DFT results

We ran PBEsol on Li2Co3TaO8 in R-3m (+2% uniaxial strain along [0001]) and found that its electron effective mass is 1.33 m_e.